Computed values

Q: What does r²SCAN + a Boltzmann size-effect model give for ZrGa2-type TiAl2 ((010) top surface, current along [100], single crystal with fully diffuse surfaces, with the a axis shorter than b) (remark: not checked against measurements; its bulk resistivity comes from a calculation that missed its lab check)?
A: The square-wire resistivity at 295 K (5 nm wide) is 40.6 μΩ cm, the square-wire resistivity at 295 K (10 nm wide) is 26.0 μΩ cm and the square-wire resistivity at 295 K (20 nm wide) is 18.6 μΩ cm.

Task: estimate the r²SCAN + a Boltzmann size-effect model result for tetragonal Mo5Si3 (I4/mcm) ((110) top surface, current in that plane and perpendicular to [001], single crystal with fully diffuse surfaces) (remark: not checked against measurements; its bulk resistivity comes from a calculation that missed its lab check).
Answer: square-wire resistivity at 295 K (5 nm wide) 61.0 μΩ cm, square-wire resistivity at 295 K (10 nm wide) 50.0 μΩ cm and square-wire resistivity at 295 K (20 nm wide) 44.6 μΩ cm